Formula; Method; Remark; Result; expt.
R-3m GaGeTe(0001) on P63/mmc MoTe2(0001); r2SCAN+rVV10 with HSE06 band edges; -; "band offset VBM(GaGeTe) − VBM(MoTe2) 0.44 eV; band offset CBM(GaGeTe) − CBM(MoTe2) 0.04 eV"; -
SiO2 (100) [P4_12_12]/InGaP2 (100) [P-4m2] [zincblende (110)] interface; r2SCAN+rVV10 with HSE06 band edges; -; "band offset VBM(SiO2) − VBM(InGaP2) -3.19 eV; band offset CBM(SiO2) − CBM(InGaP2) 2.58 eV"; -
Immm Sr2PdO3(101) on P63/mmc WSe2(0001); r2SCAN+rVV10 with HSE06 band edges; -; "band offset VBM(Sr2PdO3) − VBM(WSe2) 0.14 eV; band offset CBM(Sr2PdO3) − CBM(WSe2) 0.76 eV"; -
Pr2O2S (0001) [P-3m1]/LaOS (110) [Cmce] interface; r2SCAN+rVV10 with HSE06 band edges; 4f levels left out; "band offset VBM(Pr2O2S) − VBM(LaOS) -0.87 eV; band offset CBM(Pr2O2S) − CBM(LaOS) 0.50 eV"; -
GaN (10-10) [P6_3mc]/SiC (111)B [F-43m] interface; r2SCAN+rVV10 with HSE06 band edges; this method missed its lab check; "band offset VBM(GaN) − VBM(SiC) -0.83 eV; band offset CBM(GaN) − CBM(SiC) 0.14 eV"; "the interface of GaN with SiC: valence band offset = 0.48 eV (in size, (0001) face, type II, capacitance-voltage); the interface of SiC with GaN: conduction band offset = 0.62 eV (in size, on 6H-SiC, type-II)"
Pnma TlAgTe(101) on Pca21 HfO2(210); r2SCAN+rVV10 with HSE06 band edges; -; "band offset VBM(TlAgTe) − VBM(HfO2) 3.13 eV; band offset CBM(TlAgTe) − CBM(HfO2) -2.03 eV"; -
YPtSb (100) [F-43m]/HfGeO4 (001) [I4_1/a] interface; r2SCAN+rVV10 with HSE06 band edges; -; "band offset VBM(YPtSb) − VBM(HfGeO4) 5.27 eV; band offset CBM(YPtSb) − CBM(HfGeO4) -0.33 eV"; -
TiO2 (112) [I4_1/amd]/Bi4Ge3O12 (100) [I-43d] interface; r2SCAN+rVV10 with HSE06 band edges; -; band offset VBM(TiO2) − VBM(Bi4Ge3O12) -0.17 eV; -